Calculated properties

With scalar-relativistic MP2, we obtain for an isolated pair of neutral C and Ru atoms (lowest electronic state found, head-on collision, by centre-of-mass energy) (remark: not checked against measurements) a distance of closest approach (at 3000 eV) of 0.2599 Å. Calculations on an isolated pair of neutral Sr and Xe atoms (lowest electronic state found, head-on collision, by centre-of-mass energy) with scalar-relativistic MP2 (remark: not checked against measurements) yield a distance of closest approach (at 1 eV) of 2.826 Å, a distance of closest approach (at 3 eV) of 2.437 Å, a distance of closest approach (at 10 eV) of 2.039 Å, a distance of closest approach (at 30 eV) of 1.681 Å, a distance of closest approach (at 100 eV) of 1.295 Å and a distance of closest approach (at 300 eV) of 0.976 Å. Calculations on an isolated pair of neutral B and Re atoms (lowest electronic state found, head-on collision, by centre-of-mass energy) with scalar-relativistic ωB97M-V (remark: not checked against measurements; lacks spin-orbit coupling, which matters here) yield a distance of closest approach (at 1 eV) of 1.427 Å, a distance of closest approach (at 3 eV) of 1.362 Å, a distance of closest approach (at 10 eV) of 1.228 Å, a distance of closest approach (at 30 eV) of 1.052 Å, a distance of closest approach (at 100 eV) of 0.821 Å and a distance of closest approach (at 300 eV) of 0.615 Å. Calculations on an isolated pair of neutral F and Pt atoms (lowest electronic state found, head-on collision, by centre-of-mass energy) with scalar-relativistic PBE0 (remark: not checked against measurements; lacks spin-orbit coupling, which matters here) yield a distance of closest approach (at 1 eV) of 1.464 Å, a distance of closest approach (at 3 eV) of 1.412 Å, a distance of closest approach (at 10 eV) of 1.298 Å, a distance of closest approach (at 30 eV) of 1.139 Å, a distance of closest approach (at 100 eV) of 0.920 Å and a distance of closest approach (at 300 eV) of 0.710 Å. With scalar-relativistic MP2, we obtain for the Al + Ru system (two neutral atoms in free space) (lowest-energy electronic solution found, head-on encounter, energy as E$_{CM}$) (remark: not checked against measurements; less sure, as one determinant describes the pair poorly) a distance of closest approach (at 300 eV) of 0.749 Å. Calculations on the N + Al system (two neutral atoms in free space) (lowest-energy electronic solution found, head-on encounter, energy as E$_{CM}$) with scalar-relativistic LDA (remark: not checked against measurements) yield a distance of closest approach (at 1 eV) of 1.301 Å, a distance of closest approach (at 3 eV) of 1.244 Å, a distance of closest approach (at 10 eV) of 1.120 Å, a distance of closest approach (at 30 eV) of 0.934 Å, a distance of closest approach (at 100 eV) of 0.669 Å and a distance of closest approach (at 300 eV) of 0.4707 Å. With scalar-relativistic Hartree-Fock, we obtain for the Be + Ne system (two neutral atoms in free space) (lowest-energy electronic solution found, head-on encounter, energy as E$_{CM}$) (remark: not checked against measurements) a distance of closest approach (at 1 eV) of 1.891 Å, a distance of closest approach (at 3 eV) of 1.296 Å, a distance of closest approach (at 10 eV) of 0.988 Å, a distance of closest approach (at 30 eV) of 0.779 Å, a distance of closest approach (at 100 eV) of 0.567 Å and a distance of closest approach (at 300 eV) of 0.3634 Å. Calculations on the Cr + Ag system (two neutral atoms in free space) (lowest-energy electronic solution found, head-on encounter, energy as E$_{CM}$) with scalar-relativistic Hartree-Fock (remark: not checked against measurements) yield a distance of closest approach (at 1 eV) of 2.194 Å, a distance of closest approach (at 3 eV) of 1.966 Å, a distance of closest approach (at 10 eV) of 1.666 Å, a distance of closest approach (at 30 eV) of 1.375 Å, a distance of closest approach (at 100 eV) of 1.065 Å and a distance of closest approach (at 300 eV) of 0.821 Å. With scalar-relativistic PBE0, we obtain for an isolated pair of neutral O and Fe atoms (lowest electronic state found, head-on collision, by centre-of-mass energy) (remark: not checked against measurements) a distance of closest approach (at 1000 eV) of 0.3755 Å and a distance of closest approach (at 3000 eV) of 0.2335 Å. With scalar-relativistic MP2, we obtain for the Sc + I system (two neutral atoms in free space) (lowest-energy electronic solution found, head-on encounter, energy as E$_{CM}$) (remark: not checked against measurements; less sure, as one determinant describes the pair poorly) a distance of closest approach (at 3000 eV) of 0.4226 Å. Calculations on the Si + V system (two neutral atoms in free space) (lowest-energy electronic solution found, head-on encounter, energy as E$_{CM}$) with scalar-relativistic Hartree-Fock (remark: not checked against measurements) yield a distance of closest approach (at 1 eV) of 1.985 Å, a distance of closest approach (at 3 eV) of 1.775 Å, a distance of closest approach (at 10 eV) of 1.476 Å, a distance of closest approach (at 30 eV) of 1.202 Å, a distance of closest approach (at 100 eV) of 0.925 Å and a distance of closest approach (at 300 eV) of 0.677 Å. Calculations on the Os + Au system (two neutral atoms in free space) (lowest-energy electronic solution found, head-on encounter, energy as E$_{CM}$) with scalar-relativistic LDA (remark: not checked against measurements; lacks spin-orbit coupling, which matters here) yield a distance of closest approach (at 1 eV) of 1.913 Å, a distance of closest approach (at 3 eV) of 1.844 Å, a distance of closest approach (at 10 eV) of 1.691 Å, a distance of closest approach (at 30 eV) of 1.492 Å and a distance of closest approach (at 100 eV) of 1.243 Å. Calculations on the Si + Ni system (two neutral atoms in free space) (lowest-energy electronic solution found, head-on encounter, energy as E$_{CM}$) with scalar-relativistic MP2 (remark: not checked against measurements; far from CCSD(T), as second order isn't enough) yield a distance of closest approach (at 1 eV) of 1.439 Å, a distance of closest approach (at 3 eV) of 1.393 Å and a distance of closest approach (at 10 eV) of 1.276 Å. With scalar-relativistic ωB97M-V, we obtain for the Ba + Hg system (two neutral atoms in free space) (lowest-energy electronic solution found, head-on encounter, energy as E$_{CM}$) (remark: not checked against measurements) a distance of closest approach (at 1000 eV) of 0.786 Å and a distance of closest approach (at 3000 eV) of 0.578 Å. With scalar-relativistic LDA, we obtain for the H + Hf system (two neutral atoms in free space) (lowest-energy electronic solution found, head-on encounter, energy as E$_{CM}$) (remark: not checked against measurements) a distance of closest approach (at 300 eV) of 0.3648 Å, a distance of closest approach (at 1000 eV) of 0.2211 Å and a distance of closest approach (at 3000 eV) of 0.1273 Å. Calculations on the Na + I system (two neutral atoms in free space) (lowest-energy electronic solution found, head-on encounter, energy as E$_{CM}$) with scalar-relativistic Hartree-Fock (remark: not checked against measurements) yield a distance of closest approach (at 1000 eV) of 0.521 Å and a distance of closest approach (at 3000 eV) of 0.3485 Å. With scalar-relativistic ωB97M-V, we obtain for the He + W system (two neutral atoms in free space) (lowest-energy electronic solution found, head-on encounter, energy as E$_{CM}$) (remark: not checked against measurements; lacks spin-orbit coupling, which matters here) a distance of closest approach (at 1 eV) of 1.744 Å, a distance of closest approach (at 3 eV) of 1.418 Å, a distance of closest approach (at 10 eV) of 1.158 Å, a distance of closest approach (at 30 eV) of 0.920 Å and a distance of closest approach (at 100 eV) of 0.666 Å. With scalar-relativistic CCSD(T), we obtain for the Se + Pt system (two neutral atoms in free space) (lowest-energy electronic solution found, head-on encounter, energy as E$_{CM}$) (remark: not checked against measurements) a distance of closest approach (at 300 eV) of 0.928 Å, a distance of closest approach (at 1000 eV) of 0.686 Å and a distance of closest approach (at 3000 eV) of 0.507 Å. Calculations on the Ge + Sb system (two neutral atoms in free space) (lowest-energy electronic solution found, head-on encounter, energy as E$_{CM}$) with scalar-relativistic ωB97M-V (remark: not checked against measurements) yield a distance of closest approach (at 1 eV) of 1.879 Å, a distance of closest approach (at 3 eV) of 1.794 Å, a distance of closest approach (at 10 eV) of 1.622 Å, a distance of closest approach (at 30 eV) of 1.399 Å, a distance of closest approach (at 100 eV) of 1.127 Å and a distance of closest approach (at 300 eV) of 0.895 Å. With scalar-relativistic r2SCAN, we obtain for the Al + V system (two neutral atoms in free space) (lowest-energy electronic solution found, head-on encounter, energy as E$_{CM}$) (remark: not checked against measurements) a distance of closest approach (at 300 eV) of 0.653 Å, a distance of closest approach (at 1000 eV) of 0.4301 Å and a distance of closest approach (at 3000 eV) of 0.2787 Å. With scalar-relativistic PBE0, we obtain for the Fe + Ba system (two neutral atoms in free space) (lowest-energy electronic solution found, head-on encounter, energy as E$_{CM}$) (remark: not checked against measurements) a distance of closest approach (at 1 eV) of 1.967 Å, a distance of closest approach (at 3 eV) of 1.773 Å, a distance of closest approach (at 10 eV) of 1.558 Å, a distance of closest approach (at 30 eV) of 1.330 Å, a distance of closest approach (at 100 eV) of 1.077 Å and a distance of closest approach (at 300 eV) of 0.857 Å. With scalar-relativistic Hartree-Fock, we obtain for an isolated pair of neutral P and Cu atoms (lowest electronic state found, head-on collision, by centre-of-mass energy) (remark: not checked against measurements) a distance of closest approach (at 1 eV) of 1.826 Å, a distance of closest approach (at 3 eV) of 1.665 Å, a distance of closest approach (at 10 eV) of 1.413 Å, a distance of closest approach (at 30 eV) of 1.150 Å, a distance of closest approach (at 100 eV) of 0.886 Å and a distance of closest approach (at 300 eV) of 0.686 Å. Calculations on the Kr + Nb system (two neutral atoms in free space) (lowest-energy electronic solution found, head-on encounter, energy as E$_{CM}$) with scalar-relativistic CCSD(T) (remark: not checked against measurements) yield a distance of closest approach (at 1000 eV) of 0.637 Å and a distance of closest approach (at 3000 eV) of 0.458 Å. Calculations on an isolated pair of neutral Zn and As atoms (lowest electronic state found, head-on collision, by centre-of-mass energy) with scalar-relativistic LDA (remark: not checked against measurements) yield a distance of closest approach (at 1000 eV) of 0.574 Å and a distance of closest approach (at 3000 eV) of 0.3998 Å.